tetragonal ZnHgS2 (P-4m2, No. 115)
functional: Stillinger-Weber (force field)
mixing energy relative to ZnS and HgS in the F-43m structure: 15.76 meV/atom

ZnHg3S4 (P-43m)
functional: PBE
remark: doubtful: it includes the strain energy of another functional's geometry
mixing energy relative to ZnS and HgS in the F-43m structure: 15.33 meV/atom